DFT results

Within r²SCAN+D3(BJ), the Ga₃PSb₂(100) surface (I-4m2) (6.3 Å film) is found to have a CBM depth below vacuum of 4.67 eV. the Cu₂ThSi₂(100) surface (P4/nmm) (8.2 Å film) was studied in r²SCAN+SOC, where its average DOS within approximately ±0.2 eV of the Fermi level equals 0.437 states/eV per atom.